clean Si(001)-2×1, strained by +3.0% in its plane, reaction As (adatom) + Si (top layer) → As (top layer) + Si (adatom) (an adatom's exchange into the top layer), 2.51 nm² cell; r²SCAN+rVV10 (remark: not checked against measurements; a bare dimer is flat rather than buckled in some state; a structure isn't fully relaxed; its electronic state is in doubt; on this stretched face a flat dimer may be lower); reaction energy: -0.33 eV
amorphous MoO3 with 4.1 OH per nm² (a model of molybdenum's native oxide), reaction Hf(NMe2)4 → Hf(NMe2)3* + NMe2* (Hf(NMe2)4 = tetrakis(dimethylamido)hafnium) at a full inhibitor layer of butanethiol (bound by BuSH + OH* → C4H9S* + H2O; 4.1 per nm²), less one molecule per cell,, 1.46 nm² cell; rev-vdW-DF2//r²SCAN+rVV10 (remark: not checked against measurements; in the adsorbed product the ligand only bridges to the surface; one patch of a glass that a learned potential made); reaction energy (from the separated reactants to the adsorbed products): -0.74 eV
the reaction NCCN* → 2 CN* on Mo(321); RPBE//rev-vdW-DF2 (remark: not checked against measurements); reaction energy (each species adsorbed separately): -1.43 eV
CHCHCHCCH* → CHCHCH* + CHC* on Si-terminated IrSi(011) (b < a < c); r²SCAN+rVV10//rev-vdW-DF2 (remark: not checked against measurements); reaction energy (each species adsorbed separately): 0.11 eV
bare (100) face of TiN, reaction [C4H9S]* + HfCl4 → Cl* + [C4H9S]HfCl3 at a full inhibitor layer of butanethiol (bound by BuSH → C4H9S* + ½ H2; 5.6 per nm²), less one molecule per cell,, A = 1.78 nm² per cell; rev-vdW-DF2//r²SCAN+rVV10 (remark: not checked against measurements; other bonds change too; the reference layer relaxed to a lower form; the separated products may be too high); reaction energy (from the separated reactants to the separated products): 1.03 eV
disordered RuO2 layer on Ru(0001), with 3.8 OH per nm² (a model of ruthenium's native oxide), reaction O-H* + Hf(NMe2)4 → O-Hf(NMe2)3* + HNMe2 (Hf(NMe2)4 = tetrakis(dimethylamido)hafnium), 1.57 nm² cell; r²SCAN+rVV10 (remark: not checked against measurements; one patch of a glass that a learned potential made); reaction energy (from the separated reactants to the adsorbed products): -3.56 eV; reaction energy (from the separated reactants to the separated products): -2.68 eV; desorption energy of the gaseous product: 0.88 eV
reaction Ru(acac)2(CO)* → Ru(acac)2* + CO* on Ru/Si-terminated CsCl-type RuSi(110), acac: acetylacetonate; r²SCAN+rVV10//rev-vdW-DF2 (remark: this method puts whole depositions too far uphill); reaction energy (each species adsorbed separately): -0.25 eV
Si(111) with a monolayer of H (one on each outermost Si atom), etch step (*Si)GeH2F → *SiF + GeH2(g) (GeH2 leaving), simulation cell of 1.15 nm²; HSE06-D3(BJ)//r²SCAN+rVV10 with a CCSD(T) cluster correction (remark: r2SCAN+rVV10 missed its lab check on desorption); reaction energy (to the separated products): 1.53 eV